Calculations on LaIrSb (P-62m, #189) with r2SCAN yield a wavelength (dip in reflectance) of 630 nm and a reflectance (dip in reflectance) of 42 %.